Task: estimate the RPBE + transition-state theory with r2SCAN vibrations result for PdSi (Pnma) (0.2 at.% Si-rich) (remark: the same calculation in r2SCAN missed its lab check on diffusion in compounds; a lower path may exist).
Answer: activation energy for net-transport (not tracer) diffusion of Pd along the a axis at 300 °C 2.04 eV, log10 D_Pd (cm²/s) at 100 °C, ∥ a, net transport, not tracer -29.9, log10 D_Pd (cm²/s) at 300 °C, ∥ a, net transport, not tracer -20.7 and log10 D_Pd (cm²/s) at 400 °C, ∥ a, net transport, not tracer -18.0